Calculated properties

## Al-for-Si substitution at the Si-terminated CoSi2(111)/N-terminated TaN(0001) (WC-type) CSL interface, 1 solute per 0.86 nm², 7:12 surface unit cell match, twist angle 10.9°, TaN strain -2.2% and -2.2%
r2SCAN meta-GGA results
remark: not checked against measurements; an idealized interface, with no sites tried inside the TaN; a lower structure may exist; the clean interface may be only metastable; the conductor would break within itself first; the fracture surfaces are metastable
surface segregation energy from a substitutional site in bulk CoSi2 to the TaN fracture surface (negative if favorable): -1.14 eV